Simulation summary

PuTe₂ (No. 129), neutral Pu-site vacancy (VPu), supercell of 24 atoms / HSE06 / N(E) within ~0.4 eV of E_F: 0.223 states/eV per atom / spin polarisation near the Fermi level: 5.68 % / net spin magnetic moment per cell: 34.18 μB / largest atomic spin magnetic moment: 4.894 μB
ZnHgO₂ (No. 122), Ag substitutional on Hg (AgHg), 1 of 8 replaced / PBEsol / theoretical occupied-unoccupied gap: 0.000 eV
tetragonal rutile VO₂ / optB88-vdW / N(E) within ~0.4 eV of E_F: 0.539 states/eV per atom / spin polarisation near the Fermi level: 83.26 % / largest atomic spin magnetic moment: 1.018 μB
V3B2 (Cmcm) / MACE-MPA-0 (machine-learned potential) (remark: doubtful: it relaxed to a cell whose proportions differ from the given one's by over 8%) / formation enthalpy: -0.42 eV atom⁻¹; vs experiment: V3B2 (P4/mbm): formation enthalpy -303.76 kJ/mol (298 K)
Al₆PdLa₂, thin (10-10)-oriented layer, ~10 Å thick, indexed on the ordered crystal's axes / HSE06 / N(E) within ~0.2 eV of E_F: 0.363 states/eV per atom
CaSc4Ga5 (P4/mmm) / PET-OMAD-S (machine-learned potential) / c44: 64.49 GPa / Poisson's ratio (Voigt–Reuss–Hill average): 0.301
Au₂MgO₄ (No. 15) / r2SCAN / lattice constant a: 8.057 Å / cell length b: 10.21 Å / c: 5.697 Å
Ti4GaC2S (P-6m2), (11-20) surface, 7.8 Å film / r2SCAN / specific surface energy: 2.38 J/m²
PdSnS4 (P2/m), sheet, 2 layers / HSE12s (remark: doubtful: this k-mesh is coarse for a metal) / EA: 5.36 eV
Al₃Rh₂Ir (No. 123), neutral Ir-site vacancy (VIr), 24 atoms per supercell, pure elements as reference / HSE06 (remark: doubtful: it includes the strain energy of another functional's geometry) / ΔE_f: 2.46 eV
Sc2CS (P63/mmc), (11-20) surface, 5.1 Å film / rev-vdW-DF2 / IP: 4.22 eV
alpha-TeO₂, Cu substitutional on Te (CuTe), 1 of 16 replaced / MS0 (remark: doubtful: it includes the strain energy of another functional's geometry) / substitutional energy: 3.47 eV
GeS₂ (No. 43), Br substitutional on S (BrS) (site 1 of 3), 1 of 24 replaced / PBEsol / theoretical largest eigenvalue gap in the neighborhood of the Fermi level: 0.957 eV / theoretical occupied-unoccupied gap: 0.378 eV; vs experiment: undoped GeS2 (phase not stated): band gap 3.4 eV
Ga3AlP3As (Pmm2) / HSE06 / theoretical largest eigenvalue gap in the neighborhood of the Fermi level: 2.139 eV / theoretical occupied-unoccupied gap: 2.139 eV
CuCo₂Ti (No. 123) / r2SCAN (remark: doubtful) / lattice constant a: 3.708 Å / c: 3.387 Å
Pd₄ScLa₂Si₃ (No. 21) / r2SCAN / lattice constant a: 6.055 Å / cell length b: 6.106 Å / c: 10.44 Å
A15 CoV₃, Ru substitutional on vanadium (Ru_V), 1 of 24 replaced / r²SCAN+SOC / N(E) within ~0.4 eV of E_F: 1.010 states/eV per atom
Al₉TaTi₂ (No. 69), neutral H at an interstitial site (Hᵢ), supercell of 36 atoms / HSE06 / N(E) within ~0.4 eV of E_F: 0.233 states/eV per atom
CrB-type TaB, (100) face, 6.5 Å thick film / PBEsol / electron work function: 4.35 eV; vs experiment: TaB (Cmcm): work function 2.9 eV
Ge₇SSe₂Te₄ (No. 8), As substitutional on Te (AsTe) (site 2 of 4), 1 of 12 replaced / r2SCAN / lattice constant a: 7.849 Å / cell length b: 4.001 Å / c: 23.24 Å / average distance from the dopant site to its 6 nearest neighbors: 2.861 Å / ΔV_atom/V_atom: -0.404 %
ScSeS (No. 4), (100) face, 7.4 Å thick film / r²SCAN+D3(BJ)-ATM (remark: doubtful: it includes the strain energy of another functional's geometry) / specific surface energy: 0.69 J/m²
Zn₂AgBO₄ (No. 121) / LDA / average electron effective mass: 0.28 m₀
B₂PAs (No. 8), neutral As-site vacancy (VAs), +1.2% biaxial strain in the (10-10) plane (cubic {211}), 36-atom supercell / r2SCAN / theoretical largest eigenvalue gap in the neighborhood of the Fermi level: 0.526 eV / theoretical occupied-unoccupied gap: 0.000 eV
Mo₃TaTi₂ (No. 156), neutral Ti antisite on the Ta site (TiTa), 36 atoms per supercell, pure elements as reference / SevenNet-l3i5 (machine-learned potential) / ΔE_f: -0.22 eV